Simulation summary

CaNpF6 in P21/m
functional: r2SCAN meta-GGA
maximum local magnetic moment: 2.60 μB
μ0M: 0.00 T
min(E_non-FM) − EFM: -1 meV per magnetic atom